Calculated properties

formula	symmetry	system	method	remark	result
bixbyite In2O3	Ia-3	Ru on In's site, charge +1, spin 1, on the In site with 6 O at a mean 2.18 Å, about Ci symmetry, nucleus: In with 6 O at 2.12 to 2.29 Å, 3.34 Å from the atom with the most spin, mean of 2 alike	r²SCAN on HSE06 geometries	the isotropic part lacks core polarization	¹¹⁵In isotropic hyperfine constant 86.2 MHz; anisotropic ¹¹⁵In hyperfine interaction constant b (A∥ = a + 2b) 3.16 MHz
N_2O≡Al in place of N_2O≡Si• near the interface of Si4O5N2 on Si(001)	-	1.9 Å from interface 1 on the amorphous Si4O5N2 side	HSE	one site in one model	total spin magnetic moment (q = 0) 0.00 μB; Al–O bond length, the shortest bond of the Al atom, in charge state 0 1.707 Å; IAO atomic charge of Al for the defect in charge state 0 1.28 e
gas-phase unimolecular decomposition of the Cr(CO)5(PH3) cation to the Cr(CO)4(PH3) cation and neutral CO	-	-	ωB97M-V//ωB97X-D3(BJ)	not checked against measurements; far from the other functionals; the double hybrid and the other functionals disagree; a ground state's spin is unsure	D(0 K) 1.15 eV
tetragonal PbTiO3	-	Li_Pb, chemical potentials referenced to the elemental phases	r²SCAN with HSE06 band edges	not checked against measurements	defect formation energy with EF halfway between the VBM and CBM -1.26 eV; defect charge state q (EF at midgap) -1 e
V_O–F complex near the a-HfO2/a-SiO2 interface	-	5.5 Å from interface 1 on the amorphous SiO2 side	r²SCAN	one site in one model; not checked against measurements	energy released on binding a free F atom, with the defect in charge state +1 both before and after 6.42 eV; energy released on binding a free F atom, with the defect in charge state 0 both before and after 2.85 eV; energy gain on capture of a free F atom (positive if bound), Fermi level at the a-HfO2 valence band maximum 5.28 eV; dissociation energy for release of a free F atom, EF at midgap of a-HfO2 4.31 eV; fluorine binding energy (positive when bound, relative to the free atom) for EF at the bottom of the conduction band of amorphous HfO2 4.36 eV
wurtzite AlN	P63mc	Ru on Al's site, charge +2, spin 1/2, about Cs symmetry, nucleus: Al with 4 N at 1.87 to 1.96 Å, 3.2 Å from the atom with the most spin	DD-PBE0 on HSE06 geometries	the isotropic part lacks core polarization	isotropic component of the aluminum-27 hyperfine interaction 5.00 MHz; ²⁷Al anisotropic hyperfine constant b (A∥ = a + 2b) 2.48 MHz
parallel bilayer of ZnBr2 in the CdI2 structure on ZrSe2, stacking AbC–BcA	-	site letters run upward, cations lowercase and anions uppercase, layers constrained to equal in-plane lattice constants	r²SCAN+rVV10	not checked against measurements	valence-band maximum (VBM) at Γ vs. vacuum above the slab -5.868 eV; proportion of the valence-band-edge state localised in layer 1 from the bottom 100 %; proportion of the valence-band-edge state localised in layer 2 from the bottom 0.00 %; CBM energy at the M point referenced to the top-surface vacuum level -5.134 eV; layer 1 contribution to the CBM (layers counted from the bottom) 100 %; layer 2 contribution to the CBM (layers counted from the bottom) 0.00 %
hexagonal Ti	P63/mmc	free-standing (10-11) nanofilm (thickness 0.45 nm), slab of 4 atomic layers cleaved to leave Ti 0.37 Å above the underlying plane on each face	PBEsol on rescaled r²SCAN geometries	not checked against measurements	excess energy with respect to bulk at 0 K 0.900 eV per atom; excess energy per unit nominal surface area at 0 K 1.90 J/m2
the aqueous conversion of [La(SO4)(OH)(H2O)6] (distorted dodecahedral, singlet, ligand bound by 1 sulfuryl O) to [La(SO4)(OH)(H2O)4] (octahedral, singlet, ligand bound by 1 sulfuryl O)	-	balanced by liquid water; ligand, in any protonation state: sulfate	r²SCAN-D4/SMD//B3LYP-D4 with no outer waters	not checked against measurements	ΔG°(25 °C) 6.9 kJ/mol
amorphous In-Ga oxide (In:Ga = 1:5)	-	O atom (bonded to 1 In and 2 Ga; 3.34 Å from the defect) at interstitial H (charge -1; as a hydroxyl; nearest metals Ga at 2.6 Å, Ga at 2.6 Å, Ga at 2.8 Å, Ga at 2.8 Å and In at 3.0 Å)	LAK on r²SCAN geometries	such values missed their lab check; a learned potential made the glass; the structure isn't a minimum in HSE06; metals trap two of the electrons, and in HSE06 such forms are almost never as stable as charge +1; includes a lasting rearrangement of the glass	electric quadrupole coupling constant C_Q of the O-17 nucleus 4.49 MHz
non-crystalline HfO2 carrying 6.7 OH per nm² of surface	-	surface O atom (bonded to H and Hf, and to Si of the adsorbate; 0.1 Å below the adsorbate-free surface's top heavy atom; one of 2 alike) beside intact adsorbed SiI4, 0.84 nm⁻² coverage	r²SCAN+rVV10	one small patch, and a learned potential made the glass; at best metastable, as a reacted form is lower	interatomic distance between bonded O and H atoms 0.97 Å; interatomic distance between bonded O and Hf atoms 2.24 Å; O(surface)-Si(adsorbate) bond distance 1.78 Å
gas-phase reaction (cod)Ir(acac) + SiHCl3 → (cod)Ir(SiCl3) + acacH	-	Hacac: acetylacetone (enol), acac: acetylacetonate, cod: 1,5-cyclooctadiene	ωB97M-V//ωB97X-D3(BJ)	not checked against measurements; an atom bridges the metal and another atom in the product	ΔrH(298 K) 95.3 kJ/mol; reaction free energy ΔG at 100 °C and 1 bar 82.6 kJ/mol; reaction free energy ΔG at 200 °C and 1 bar 79.6 kJ/mol; reaction free energy ΔG at 300 °C and 1 bar 76.7 kJ/mol; reaction free energy ΔG at 400 °C and 1 bar 73.9 kJ/mol